Calculated properties

Crystal; System; Functional; Re 4f7/2 core-level binding energy relative to E_F (calibrated against one experimental peak) [eV]; Rhenium 4f7/2 core-electron binding energy shift (ΔCEBE) from the same level in the substrate [eV]
clean (0001) surface of rhenium; "surface Re atom (bonded to 12 Re; 2.1 Å below the surface's top heavy atom; one of 16 alike)"; RPBE ΔSCF on r²SCAN+rVV10 geometries; 40.34; -0.10